First-principles data

* monoclinic Ba3Si2As4 in C2/c, T = 300 K: r²SCAN+rVV10 phonon thermal conductivity 1.4 W/mK, κ_lat without phonon-isotope scattering 1.4 W/mK, lattice thermal conductivity at a grain size of 100 nm 1.0 W/mK, thermal diffusivity of the lattice 1.1 mm²/s, CV 1.28 MJ/(m³ K), anharmonic phonon line width in % of frequency (heat-capacity-weighted average) 1.7
* monoclinic Rb2Te5 in C2/m: r²SCAN and r²SCAN+rVV10 static dielectric constant κ 19.9
* orthorhombic Mg(XeF2)2(AsF6)2 in Pbam: r²SCAN+rVV10 phonon free energy Fph(50 K) 57 meV per atom, phonon free energy Fph(100 K) 53 meV per atom, phonon free energy Fph(200 K) 38 meV per atom, phonon free energy Fph(298 K) 15 meV per atom, phonon free energy Fph(600 K) -94 meV per atom, phonon free energy Fph(1000 K) -294 meV per atom
* beta-VO(PO4) in Pnma: r2SCAN electronic dielectric constant 4.12, ionic contribution to the dielectric constant 6.74, index of refraction (n) 2.03, optical anisotropy Δn 0.213, sub-bandgap reflectance 0.115, electronic contribution to the polarizability 10.1 Å³ per formula unit
* orthorhombic GeSeS in Pmm2: r²SCAN + spin-orbit coupling (remark: The undoped crystal's own electrons and holes change the coefficient by 10 μV/K or more up to 10¹⁸ per cm³ at 300 K, up to 10¹⁹ at 600 K and up to 10²⁰ at 900 K, and the second set's often at heavier doping and lower temperature too. Those values, of which some even have their sign reversed, hang on the gap, and on giving electrons and holes the same relaxation time. r2SCAN usually makes a gap too narrow. HSE06 gives these bands a gap of 0.92 eV) thermoelectric power of the undoped crystal at room temperature -181 uV/K, thermoelectric power of the undoped crystal at 600 K -110 uV/K, thermoelectric power of the undoped crystal at 900 K -92 uV/K
* rhombohedral KSn2(PO4)3 in R-3, hole transport: r²SCAN + spin-orbit coupling (remark: The holes are so heavy that they may hop rather than move in bands, which the calculation assumes) thermoelectric power at room temperature and a carrier density of 1e+18 cm⁻³ 780 uV/K, thermoelectric power at room temperature and a carrier density of 1e+19 cm⁻³ 581 uV/K, thermoelectric power at room temperature and a carrier density of 1e+20 cm⁻³ 383 uV/K, thermoelectric power at room temperature and a carrier density of 1e+21 cm⁻³ 182 uV/K
* tetragonal CuGaSiSe4 in I-4, T = 600 K: r2SCAN cubic anharmonicity of the forces at classical thermal amplitudes as a percentage of the harmonic term 26, percent 4-phonon contribution to τ⁻¹ of heat-carrying phonons 18, off-diagonal contribution to lattice thermal conductivity in percent 4
* cubic Rb2KGaF6, hole transport: HSE06 + spin-orbit coupling (remark: The holes are so heavy that they may hop rather than move in bands, which the calculation assumes) thermoelectric power at 900 K and a carrier density of 1e+18 cm⁻³ 933 uV/K, thermoelectric power at 900 K and a carrier density of 1e+19 cm⁻³ 734 uV/K, thermoelectric power at 900 K and a carrier density of 1e+20 cm⁻³ 536 uV/K, thermoelectric power at 900 K and a carrier density of 1e+21 cm⁻³ 337 uV/K